[HSE] ErKS2 (space group R-3m, No. 166), p-type transport: largest ratio of power factor to scattering time at 300 K = 12 ×10¹⁰ W/(m K² s), largest ratio of power factor to scattering time at 600 K = 26 ×10¹⁰ W/(m K² s), largest ratio of power factor to scattering time at 900 K = 42 ×10¹⁰ W/(m K² s)
[HSE06 + SOC] ReLa3O8 (space group Cmcm, No. 63), p-type transport: largest ratio of power factor to scattering time at 300 K = 15 ×10¹⁰ W/(m K² s), largest ratio of power factor to scattering time at 600 K = 23 ×10¹⁰ W/(m K² s), largest ratio of power factor to scattering time at 900 K = 22 ×10¹⁰ W/(m K² s)